{"compound": "Hf₂TaAl", "space_group": "P4/mmm", "method": "HISS", "density of states within about 0.2 eV of the Fermi level [states/eV per atom]": 0.608, "mean Fermi velocity [10⁵ m/s]": 3.320}